Simulation summary

We ran r2SCAN+rVV10 on NaHg2O2I (P6222) and found that its crystal density is 7.63 g/cm^3, its energy above the convex hull of competing phases is -28 meV atom⁻¹ and its energy of cohesion is 2.45 eV atom⁻¹.

When stillwellite-type NdSiBO5 (P31) is calculated with DFT (r2SCAN), the crystal density is 4.90 g/cm^3 and the energy above the convex hull of competing phases is -23 meV atom⁻¹.

When monoclinic titanium triselenide (P21/m) is calculated with r2SCAN+rVV10, the crystal density is 5.42 g/cm^3, the energy above the convex hull of competing phases is 13 meV atom⁻¹ and the energy of cohesion is 4.21 eV atom⁻¹.

We ran DFT (r2SCAN) on orthorhombic Hf2ZrN4 (hafnium zirconium nitride) (Cmcm) and found that its crystal density is 9.99 g/cm^3, its energy above the convex hull of competing phases is -5 meV atom⁻¹ and its energy of cohesion is 7.22 eV atom⁻¹.